HSE06 on r²SCAN geometries run on underdense amorphous InGaZnO₄ of density 4.75 g/cm³, O atom (bonded to 1 In, 1 Ga and 1 Zn at 1.85 to 2.09 Å), undefected host, quenched structure no. 6 (remark: such values missed their lab check; a learned potential made the glass; the sign means little, as η is near 1) finished: ¹⁷O quadrupolar coupling constant C_Q = -4.26 MHz